Calculated properties

adsorbed CH<sub>2</sub>CHCH on Al-terminated θ-CuAl<sub>2</sub>(001) by rev-vdW-DF2 => shortest bond from adsorbate C to surface Al 2.02 Å, longest C-H bond length within the adsorbate 1.10 Å, C-C bond length within the adsorbate 1.42 Å
AlIn<sub>3</sub>As<sub>4</sub> (P-43m), Ni at the Al position, an ordered alloy by r2SCAN+rVV10 => distance from the Ni atom to its nearest neighbour, As (charge 0) 2.35 Å, displacement of the Ni atom from the lattice site (charge 0) 0.01 Å, distance from the Ni atom to its nearest neighbour, As (charge -1) 2.34 Å, displacement of the Ni atom from the lattice site (charge -1) 0.14 Å
silicon (100) surface, 2×1 dimer reconstruction, with one chlorine atom on each dimer atom, reaction BuSH → SBu* + H* (by S-H scission, opening one of the surface's Si-Si bonds; BuSH = butanethiol), 1.18 nm² cell by r2SCAN+rVV10 (remark: not checked against measurements) => reaction energy (from the separated reactants to the adsorbed products) 0.02 eV
gaseous Al(Me-amd)(C2H5)2, 10 Pa in 100 Pa of N2, Me-amd: N,N'-dimethylacetamidinate by unimolecular rate theory on ωB97M(2)//PBE0-D3(BJ) (remark: the same calculation in ωB97M-V missed its lab check on main-group rates) => log10 of the total one-step unimolecular decomposition rate in s⁻¹ (100 °C) -16.8, log10 of the total one-step unimolecular decomposition rate in s⁻¹ (200 °C) -10.5, log10 of the total one-step unimolecular decomposition rate in s⁻¹ (300 °C) -6.3, log10 of the total one-step unimolecular decomposition rate in s⁻¹ (400 °C) -3.4, temperature at which the total one-step unimolecular decomposition rate reaches 0.01 s⁻¹ 460 °C